formula & method & shortest bond from adsorbate C to surface Ru [Å] & shortest bond from adsorbate O to surface Ru [Å] & longest C-C bond length within the adsorbate [Å] & C-O bond length within the adsorbate [Å] \\
\hline
CH₃C(CH)(O)C(CH)CH₂(ads) on Ru(101̄1) & rev-vdW-DF2 & 2.02 & 2.08 & 1.53 & 1.48 \\